DFT results

PBEsol gives Ti2Au (space group I4/mmm) a magnetic moment per atom of 0.00 μB/atom.

r2SCAN+rVV10 predicts that Cl4SrZn (space group I4_1/a) has a formation energy from the elements of -2.19 eV per atom.

HSE06 predicts that Ca6O8Zr (space group Fm-3m) has a computed smallest direct gap of 5.76 eV.

isotropic Eliashberg theory in r2SCAN predicts that LuYRh2 (space group Fm-3m) has a r2SCAN superconducting transition temperature from isotropic Eliashberg theory of 0.0 K.

DD-r2SCANH with spin-orbit coupling predicts that ordered NaBr0.5Cl2.5 (space group C2/m) has a computed band gap of 4.07 eV.

r²SCAN predicts that Rh9Ti (space group P4/m) has a formation energy from the elements of -0.26 eV per atom.

r²SCAN gives palladium monotelluride (space group R-3m) an electron-phonon resistivity at 300 K along the direction of highest conductivity of 16.52 μΩ-cm, a maximum-to-minimum directional resistivity ratio of 2.07, a Ziman resistivity ρ_e-ph at T = 77 K (r²SCAN) of 4.35 μΩ-cm, a r2SCAN phonon-limited TCR at 300 K of 0.343 % per K, a τ_Drude (300 K, r2SCAN) of 6.8 fs and an intraband plasma energy at the r2SCAN level of 5.99 eV.

r²SCAN gives Ga2Tc3Zr (space group P-3m1) an atomic volume of 15.3 Å³/atom.

r²SCAN gives ScGa3Al2 (space group P-3m1) a bandwidth of hyperbolic dispersion of 0.00 eV, a CIELAB chroma of 1, a lightness index L* of 90, a color coordinate a* of -1, a b* value of 1 and a minimum plasma energy over polarizations of 4.12 eV.

r2SCAN+rVV10 gives AsHg3ISe4 (space group P6_3mc) a conduction-band effective mass of 0.25 m₀.

an optimally tuned hybrid with spin-orbit coupling gives CsGaSbBr7 (space group Cm) a computed band gap of 4.60 eV.

HSE06 with spin-orbit coupling gives Ag3AuBr4 (space group P-42m) a minimum direct gap minus fundamental gap from HSE06 with spin-orbit coupling of 0.00 eV and a HSE06 band gap reduction due to spin-orbit coupling of 0.14 eV.